Calculated properties

Calculations on trigonal HgZn$_{3}$S$_{3}$Se (#156) with HSE06 hybrid DFT yield a calculated bandgap energy of 1.98 eV.

Calculations on a 2D slab of calcium zinc chloride (CaZnCl$_{4}$) (isotropic in-plane strain of +1.5%) with revPBE+D3 yield an electron affinity χ of 3.74 eV.